{"compound": "Fr₂CuVS₄", "space_group": "Fddd", "method": "r2SCAN+rVV10", "3d orbital population per Cu atom (occupied states)": 9.6, "occupied Cu 3d band center relative to the valence band maximum [eV]": -2.29, "3d orbital population per V atom (occupied states)": 3.8, "occupied V 3d band center relative to the valence band maximum [eV]": -2.81, "3p orbital population per S atom (occupied states)": 4.8, "occupied S 3p band center relative to the valence band maximum [eV]": -2.62}
{"compound": "Tl₂BeSnF₆", "space_group": "P1", "method": "r2SCAN", "ΔE_hull [meV atom⁻¹]": 38, "cohesive energy per atom [eV/atom]": 4.19, "mass density [g/cm^3]": 6.02, "formation energy per atom including spin-orbit coupling [eV/atom]": -2.497}
{"compound": "Sc4RhZnGa2", "space_group": "R-3m", "method": "r2SCAN", "shear modulus G [GPa]": 44.6, "Young's modulus E [GPa]": 116, "transverse contraction ratio": 0.30, "mass density [g/cm^3]": 5.61, "hydrostatic bulk modulus [GPa]": 97.9, "universal anisotropy factor A_U": 1.4}
{"compound": "Cs₈Au₅I", "space_group": "I4̄", "method": "r2SCAN", "volume [A^3/atom]": 46.8}
{"compound": "tetragonal erbium disilicide", "method": "r2SCAN", "EFG tensor eigenvalue V_zz for Si [×10²¹ V/m²]": -2.30, "asymmetry parameter of the electric field gradient at Si": 0.93}
{"compound": "MoNi₉Sn₂", "space_group": "P4/mmm", "system": "119Sn Mössbauer parameters", "method": "r2SCAN", "isomeric shift of Sn referred to CaSnO₃ or SnO₂ [mm/s]": 1.35, "electric quadrupole splitting at the tin nucleus [mm/s]": -0.11, "EFG tensor eigenvalue V_zz for Sn [×10²¹ V/m²]": 1.29, "asymmetry parameter of the electric field gradient at Sn": 0.00}
{"compound": "HfCu2", "space_group": "P6/mmm", "method": "r2SCAN", "5d orbital population per Hf atom (occupied states)": 3.4, "band center ε_5d − E_F of occupied Hf states [eV]": -2.45, "3d orbital population per Cu atom (occupied states)": 9.7, "band center ε_3d − E_F of occupied Cu states [eV]": -3.43}
{"compound": "CoPtZn6", "space_group": "Fmmm", "method": "r2SCAN", "Co spin moment magnitude (with SOC) [μ_B]": 1.62}
{"compound": "VCl₃·6H₂O", "space_group": "P2₁/c", "method": "r2SCAN+U+rVV10", "elastic stiffness C11 [GPa]": 36.7, "elastic stiffness C12 [GPa]": 17.2, "elastic stiffness C13 [GPa]": 16.8, "elastic stiffness C22 [GPa]": 33.7, "elastic stiffness C23 [GPa]": 14.0, "elastic stiffness C33 [GPa]": 29.1}
{"compound": "Ca₂Zn₄InAl₃", "space_group": "P4̄m2", "method": "r2SCAN", "interband part of Im ε(ω) at a photon energy of 0.5 eV": 21, "interband part of Im ε(ω) at a photon energy of 0.75 eV": 19, "interband part of Im ε(ω) at a photon energy of 1 eV": 15, "interband part of Im ε(ω) at a photon energy of 1.25 eV": 12, "interband part of Im ε(ω) at a photon energy of 1.5 eV": 14, "interband part of Im ε(ω) at a photon energy of 2 eV": 22}
{"compound": "GaGe₃Cl₇", "space_group": "C2/m", "method": "r2SCAN+rVV10 shifted to the HSE06 gap", "refractive index at 589 nm at 28° to the c axis": 2.40, "RI at 589 nm (vibration direction 44° from a)": 2.50, "refractive index for 589 nm light polarised parallel to the b-axis": 2.64}
{"compound": "K₂Cd₂IrO₆", "space_group": "C2/m", "method": "r2SCAN + spin-orbit coupling", "MCA constant [MJ/m³]": 6.77, "E_MAE [meV per magnetic atom]": 7.2}
{"compound": "NiSbSe", "space_group": "Pmn2₁", "method": "r2SCAN", "total spin mag. moment incl. SO coupling [μB per formula unit]": 0.05}
{"compound": "Na₂AmAtO₆", "space_group": "R3̄", "method": "HSE06", "calculated band-gap energy [eV]": 1.41}
{"compound": "Zr₂N", "space_group": "R3̄m", "method": "r2SCAN", "spectral width of the hyperbolic regime [eV]": 0.00, "average interband dielectric loss factor ε″ over the 800–2500 nm band": 31}
{"compound": "Ac₂FeCrO₆", "space_group": "P4/mmm", "method": "r2SCAN+U", "nearest-neighbour Cr–O distance [Å]": 1.97, "nearest-neighbour Fe–O distance [Å]": 1.98, "nearest-neighbour Ac–O distance [Å]": 2.80}
{"compound": "HfZr₆Nb", "space_group": "Amm2", "method": "r2SCAN", "worst-axis ρ_0λ [×10⁻¹⁶ Ω m²]": 29.6}
{"compound": "Ti₈CuSn₂", "space_group": "C2/m", "method": "r2SCAN", "E_f [eV/atom]": -0.23}
{"compound": "MnAl (manganese aluminum)", "space_group": "Pnma", "method": "r2SCAN", "E_f [eV/atom]": -0.28, "experimental value": "MnAl (phase not stated): formation enthalpy -43.4 kJ/mol"}
{"compound": "CuSbBO5", "space_group": "C2/c", "method": "r2SCAN", "calculated slope of the minimum direct gap vs. ln(V/V_0) [eV]": 0.85, "d ln μ/d ln V of the magnetic moment μ": 0.02, "hydrostatic bulk modulus [GPa]": 119}
{"compound": "RbLiN₂H₄S₂O₆", "space_group": "P1̄", "method": "r2SCAN", "4p orbital population per Rb atom (occupied states)": 6.0, "occupied Rb 4p band center relative to the valence band maximum [eV]": -8.31, "2p orbital population per N atom (occupied states)": 4.3, "occupied N 2p band center relative to the valence band maximum [eV]": -4.08, "1s orbital population per H atom (occupied states)": 0.5, "occupied H 1s band center relative to the valence band maximum [eV]": -6.75}
{"compound": "Ni₃GeS₄", "space_group": "C2", "method": "r2SCAN", "B_0 [GPa]": 83}
{"compound": "C₁₉H₃₀I₂N₅Rh", "space_group": "P1", "method": "r2SCAN+rVV10", "energy separation between the two highest valence bands [eV]": 0.05}
{"compound": "La₂IrGa₂", "space_group": "C2/m", "method": "r2SCAN", "real part of the relative permittivity at 633 nm": -4.9, "optical dielectric constant (imaginary part, 633 nm)": 15}
{"compound": "BiSnSe", "space_group": "R3m", "system": "119Sn Mössbauer parameters", "method": "r2SCAN+rVV10", "⟨δ⟩ relative to CaSnO₃ or SnO₂ [mm/s]": 3.40}
{"compound": "C₃₈H₃₀CuN₄O₄", "space_group": "P1̄", "method": "HSE06", "calculated band-gap energy [eV]": 2.79}
{"compound": "Ba3Au3Sn8", "space_group": "C2/m", "method": "r2SCAN", "intraband plasma frequency [eV]": 2.62, "root mean square (RMS) electron velocity on the Fermi surface [×10⁵ m/s]": 5.18, "figure of merit ρ_0λ [×10⁻¹⁶ Ω m²]": 39.7, "ω_p,min [eV]": 1.94, "maximum plasma energy ħω_p [eV]": 3.40, "product of bulk resistivity and mean free path (ρ_0λ) along the optimal axis [×10⁻¹⁶ Ω m²]": 25.3}
{"compound": "NiMnO₂(OH)", "space_group": "Cmc2₁", "method": "r2SCAN+U", "m_e* [m0]": 1.90}
{"compound": "Ca4Ni3Ga", "space_group": "Pmm2", "method": "r2SCAN", "remark": "metallic, and in good metals electrons carry most of the heat", "ratio of bulk modulus to shear modulus": 2.10, "compressional wave velocity [km s⁻¹]": 4.44, "v_t [km s⁻¹]": 2.40, "Debye velocity [km s⁻¹]": 2.68, "Θ_D [K]": 280, "minimal lattice thermal conductivity (k_min) [W m⁻¹ K⁻¹]": 0.64}
{"compound": "Y₄Rh₂In₅", "space_group": "P2/m", "method": "r2SCAN", "E_f [eV/atom]": -0.70}
{"compound": "Hf₃Fe₂Pd", "space_group": "P4/mmm", "method": "r2SCAN", "intraband plasma frequency [eV]": 4.58, "root mean square (RMS) electron velocity on the Fermi surface [×10⁵ m/s]": 5.21, "figure of merit ρ_0λ [×10⁻¹⁶ Ω m²]": 12.6, "ω_p,min [eV]": 4.37, "maximum plasma energy ħω_p [eV]": 4.68, "product of bulk resistivity and mean free path (ρ_0λ) along the optimal axis [×10⁻¹⁶ Ω m²]": 11.8}
{"compound": "Rb₂TaBr₆", "space_group": "Fm3̄m", "method": "r2SCAN+rVV10", "electron effective mass for density of states calculations [m0]": 1.7, "N_C (300 K) [cm⁻³]": 5.7e+19, "energy separation to the next conduction band of the same spin [eV]": 0.00, "separation between the spin-up and spin-down conduction band minima [eV]": 0.43, "m_h* [m0]": 3.2, "valence band DOS mass [m0]": 5.6}